Computed values

r2SCAN+rVV10 gives the ligand transfer F* + AlCl(CH3)2 → Cl* + AlF(CH3)2, which hands Cl to a top La atom (originally bonded to 9 F; already with 2 Cl in place of as many F) on (0001) LaF₃ (surface unit cell of 1.33 nm²) (remark: the saddle may be that of another motion) an interatomic Cl-La distance in the activated complex (bond made by the reaction) of 2.98 Å, an interatomic Al-F distance in the activated complex (bond made by the reaction) of 1.69 Å, a r(Al-Cl) at the TS, bond broken of 3.50 Å, a F-La interatomic distance at the saddle point, shorter of two bonds the reaction breaks of 2.47 Å, a F-La distance at the transition state, a bond that the reaction breaks, longer of two of 5.42 Å and an ω_imag at the TS, lower bound on its absolute value of 57 cm^-1.